A surface Ru atom (bonded to H and 9 Ru; level with the adsorbate-free surface's top heavy atom; one of 2 alike) beside the adsorbed product of the step Me* → CH2* + H* (earlier: Me is adsorbed alone) on adsorbate-free Ru (0001) facet (0.99 nm⁻² coverage) was studied in r2SCAN on r2SCAN+rVV10 geometries (remark: the product may have lower forms), where its Bader atomic charge q(Ru) in the electronic ground state equals 0.01 e and its atoms-in-molecules (AIM) charge on Ru with the core vacancy present and its charge counted equals -0.27 e.